Simulation summary

At the DFT (r2SCAN) level, an O atom (bonded to 2 In and 2 Ga; 3.44 Å from the defect) at an O vacancy with one H 2.6 Å away (charge -1; as H on metal; the missing O was bonded to 2 In and 1 Ga; the metals nearest to the vacant site are In at 1.4 Å, In at 1.9 Å, Ga at 2.2 Å, In at 3.4 Å and In at 3.4 Å) in amorphous indium-gallium oxide (2:1 In:Ga) (remark: such values missed their lab check; a learned potential made the glass; metals trap two of the electrons, and in HSE06 such forms are almost never as stable as charge +1) shows an electric quadrupole coupling constant C_Q of the O-17 nucleus of 1.59 MHz and an asymmetry η_Q of the quadrupole coupling tensor of 0.78.

At the r²SCAN+rVV10 level, polar orthorhombic (Pca21) ZrO2 with Ga on 12.5% of the cation sites and compensating vacancies on 3.12% of the O sites (coherent with the (001) plane of the polar phase at +2% biaxial strain, in its own most stable orientation, one SQS supercell (Zr28Ga4O62)) (remark: the best-oriented polar phase is strongly distorted) shows a volume per cation of 34.42 Å^3 and an average in-plane normal stress, (σ_1 + σ_2)/2, tension positive of 4.8 GPa.

According to HSE06 on r²SCAN+rVV10 geometries, rock salt Zn0.67Mg0.33O with S on 8.33% of the anion sites (fully relaxed, single Zn32Mg16O44S4 SQS) (remark: not checked against measurements) has a valence band edge relative to the wurtzite VBM, with levels aligned at the anions of 0.66 eV and a CBM offset from the wurtzite phase with alignment at the anions of 0.49 eV.

According to DD-r²SCAN, a Tc dopant on a Si site in zinc blende SiGe (ordered phase of the alloy, minimum-energy defect configuration at each q) (remark: not checked against measurements) has an isotropic elastic dipole in charge state +1 with the Fermi level at the VBM (positive for lattice expansion) of 2.6 eV.

According to DFT (r2SCAN), Al on Ge's site next to P on Ge's site in α-quartz GeO2 (P3121) (charge 0, C1 symmetry, local vibrational mode: the 10th highest of 12, in a phonon gap) has a mode kinetic energy fraction on O at 1.50 Å from the defect's P of 0.17, a fraction of the mode's kinetic energy on an O atom 1.55 Å from the defect's P (larger fraction of 2 such atoms) of 0.15, a KE(defect P)/KE(mode) of 0.12, a fraction of the mode's kinetic energy on an O atom 1.55 Å from the defect's P (smaller fraction of 2 such atoms) of 0.10, a mode kinetic energy fraction on O at 1.56 Å from the defect's P of 0.08 and a squared amplitude of the normalized mass-weighted eigenvector on a nearby Ge atom (larger value of 2 such atoms) of 0.08.

At the HISS level, Ge on Ga's site with added H near the interface of Al2O3 on GaN(0001) (3.5 Å into the GaN from interface 1, the Ga face, (0001), of GaN against Al2O3) (remark: one site in one model; the passivant doesn't stay bonded at the defect; its depth differs with its charge; the same calculation in HSE06 missed its lab check) shows a Fermi level position above the GaN VBM where the stable charge state changes between +2 and 0 of 3.47 eV.

According to transition-state theory with Eckart tunneling on PW6B95-D3(BJ)//ωB97X-D3(BJ), the gas-phase reaction HfI4 + SiCl(OSiH3)3 → HfClI3 + SiI(OSiH3)3 (second reactant: a molecular model of a chloride; surface modeled: silica) (remark: not checked against measurements; another of the model's groups binds in the highest saddle, which may lie too low) has a decadic logarithm of the reaction rate constant in cm³ per molecule per second at 100 °C in the high-pressure limit of -23.2, a decadic logarithm of the reaction rate constant in cm³ per molecule per second at 200 °C in the high-pressure limit of -21.9, a decadic logarithm of the reaction rate constant in cm³ per molecule per second at 300 °C in the high-pressure limit of -20.9 and a decadic logarithm of the reaction rate constant in cm³ per molecule per second at 400 °C in the high-pressure limit of -20.2.

At the HISS level, an O vacancy near the interface of HfO2 on GaN(0001) (0.8 Å into the amorphous HfO2 from interface 1, the Ga face, (0001), of GaN against HfO2, at a site bonded to 1 Ga + 2 Hf, Fermi level at the VBM of GaN, against O2 molecules) (remark: one site in one model; includes a wider rearrangement of the stack; not converged with the cell's size; a lower structure may be missing; not checked against measurements) shows an E_f (q = +2) of 0.28 eV.

According to hybrid DFT (HSE06), a Rh dopant on a Hf site in t-HfO2 (remark: this charge state isn't settled) has a Rh–O nearest-neighbour bond length for charge +7 of 1.82 Å, a magnitude of the Rh displacement from its lattice site for defect charge +7 of 0.17 Å, a Rh–O nearest-neighbour bond length for charge +6 of 1.85 Å, a magnitude of the Rh displacement from its lattice site for defect charge +6 of 0.52 Å, a Rh–O nearest-neighbour bond length for charge +2 of 1.89 Å and a magnitude of the Rh displacement from its lattice site for defect charge +2 of 0.29 Å.

At the LAK on r²SCAN geometries level, an In atom (bonded to 6 O at 2.09 to 2.37 Å) (the higher in coupling of 2 such) in In2O3 in the amorphous state (pristine, quenched model 7) (remark: such values missed their lab check, which had only other elements; a learned potential made the glass) shows a ¹¹⁵In nuclear quadrupole coupling constant (C_Q) of -223 MHz.

According to r²SCAN with semicore states, an O atom (bonded to 2 In and 2 Ga at 2.00 to 2.36 Å) in amorphous indium-gallium oxide (1:2 In:Ga) (pristine, quenched model 8) (remark: such values missed their lab check; a learned potential made the glass) has an electric quadrupole coupling constant C_Q of the O-17 nucleus of -2.82 MHz.

According to DFT (r2SCAN), a Zn atom (bonded to 4 O; 3.86 Å from the defect) at an O vacancy with one H 2.8 Å away (charge -1; as H on metal; the missing O was bonded to 3 Ga; the metals nearest to the vacant site are Ga at 1.5 Å, Ga at 1.6 Å, Ga at 2.5 Å, Zn at 3.3 Å and Zn at 3.7 Å) in amorphous gallium-zinc oxide (1:2 Ga:Zn) (remark: not checked against measurements; a learned potential made the glass; metals trap two of the electrons, and in HSE06 such forms are almost never as stable as charge +1; without the cell's charged background, about 0.2 eV higher per unit of positive charge; with the core hole its sign may differ) has an initial-state zinc 1s core-electron binding energy minus its mean value in the film without defects of 0.04 eV and an initial-state ΔBE(Zn 1s) vs. the same atom without the defect of -0.14 eV.

At the RPBE on r²SCAN geometries level, a Pd dopant on a N site in TaN (P-62m) (Δμ_i ≤ 0 and vacancy E_f ≥ 0 as the only bounds on the rich limits, no limits from other compounds) (remark: not checked against measurements; may not be converged with the cell's size) shows a Pd impurity formation energy in the Ta-rich limit, referenced to bulk Pd of 5.15 eV and a Pd impurity formation energy in the N-rich limit, referenced to bulk Pd of 7.11 eV.

According to rev-vdW-DF2, Ru(C2H5)Cp(CO)2 adsorbed on Ru(10-15) precovered with 8.9 O per nm² (cell cross-section 1.69 nm^2) (remark: this method missed its lab check on clean surfaces; the layer rearranges into a higher form than its reference, and a lower one may exist; the layer has a lower arrangement that the search missed; the search may have missed a lower arrangement of the layer) has an energy of adsorption (negative = exothermic) of -1.95 eV.

At the DFT (r2SCAN) level, an O atom (bonded to 1 In and 3 Zn; 3.49 Å from the defect) at interstitial H (charge -1; as a hydroxyl; nearest metals Ga at 2.4 Å, In at 2.5 Å, Ga at 2.5 Å, Zn at 2.6 Å and Zn at 2.6 Å) in amorphous In-Ga-Zn oxide (In:Ga:Zn = 5:1:6) (remark: not checked against measurements; a learned potential made the glass; it may ionize in a larger cell; metals trap two of the electrons, and in HSE06 such forms are almost never as stable as charge +1; includes a lasting rearrangement of the glass; without the cell's charged background, about 0.2 eV higher per unit of positive charge; with the core hole its sign may differ) shows an initial-state oxygen 1s core-electron binding energy minus its mean value in the film without defects of 0.10 eV and an initial-state ΔBE(O 1s) vs. the same atom without the defect of 0.55 eV.

According to harmonic transition-state theory on r²SCAN+rVV10//rev-vdW-DF2, the CH2CHCH(CH2)O* + O* → CH2CCH(CH2)O* + OH* step on the (100) surface of Rh (remark: the same calculation in rev-vdW-DF2 missed its lab check on barriers) has a common logarithm of the rate constant of the forward reaction in s⁻¹ per site, at 200 °C and unit coverages of -0.5, a common logarithm of the rate constant of the forward reaction in s⁻¹ per site, at 300 °C and unit coverages of 1.8, a common logarithm of the rate constant of the forward reaction in s⁻¹ per site, at 400 °C and unit coverages of 3.4 and a log10(k_rev/s⁻¹) at 300 °C, per site at unit coverages of 2.4.